| compound | system | functional | W-Si distance (additional bond between the two reactants) [Å] | W-Si Mayer bond order (additional bond between the two reactants) | W-H distance (additional bond between the two reactants) [Å] | W-H Mayer bond order (additional bond between the two reactants) | total Hirshfeld charge on the first reactant's atoms [e] |
|---|---|---|---|---|---|---|---|
| gas-phase WH3(O)F + SiH4 ligand-exchange product complex before dissociation into WH4(O) and SiH3F | spin singlet | ωB97X-V | 2.77 | 0.44 | 1.83 | 0.43 | -0.23 |